r2SCAN+U gives MnAg3F6 in P21/c a net magnetic moment μ of 0.40 μB/atom.

r2SCAN+rVV10 predicts that ZnAgKCl5 in C2/c has a net magnetic moment μ of 0.00 μB/atom.

r2SCAN+rVV10 gives ZrPa2Na2Se6 in C2/m a net magnetic moment μ of 0.00 μB/atom.

r2SCAN+U predicts that V2Tl3LiCl9 in C2/m has a net magnetic moment μ of 0.00 μB/atom.

DFT-r2SCAN predicts that Cu3SnBr2F6 in C2/m has a net magnetic moment μ of 0.08 μB/atom.

DFT-r2SCAN predicts that Cr2Na2SiSe6 in C2/m has a net magnetic moment μ of 0.00 μB/atom.

r2SCAN+U+rVV10 predicts that MnF5 in P21 has a net magnetic moment μ of 0.33 μB/atom.

DFT-r2SCAN predicts that Pu3Na5O12 in P-62m has a net magnetic moment μ of 0.25 μB/atom.